Compound	Space group	System	Functional	Remark	Ionisation energy [eV]
CoLaN3	P-1	(100) surface, 8.1 Å thick film	HSE06	-	3.41
ZnNi4O5	C2/m	(100) surface, 8.5 Å thick film	HSE06	not the ground state	7.38
Cd2SeTe	P4/nmm	(100) surface, 4.2 Å thick film	PBEsol	-	4.65
Al3GaInP5	Imm2	(010) surface, 7.8 Å thick film	r2SCAN+D4	-	5.67
Cs2TlCl5	I4mm	(100) surface, 19.3 Å film	SOGGA	-	7.09
ZrSnSe4	-	sheet	PBEsol	-	5.93
Ca2BN2F	Pnma	(001) surface, 14.9 Å thick film	WC	-	4.37
Ga5InTe4S2	Cm	free-standing 2D crystal, 3-layer slab	HISS	doubtful	5.81
PtSn2Se6	C2/m	free-standing 2D crystal, 2-layer slab	HSE06	doubtful: this k-mesh is coarse for a metal	6.17
Al2BaTe4	P4/nbm	(101) surface, 13.1 Å thick film	N12	-	5.01
BaTeO4	P2_1/c	(001) surface, 20.3 Å thick film	PBEsol+D3(BJ)	-	5.18
CdTlSbBr6	P312	(11-20) surface, 3.6 Å thick film	r2SCAN+rVV10	-	6.59